First-principles data

crystal  symmetry  functional  remark  energy of mixing from ScMnCo2C and ScMnFe2C in the P4/mmm structure [meV/atom]
orthorhombic Sc2Mn2Fe3CoC2  #69  HSE06  doubtful: it includes the strain energy of another functional's geometry  40.06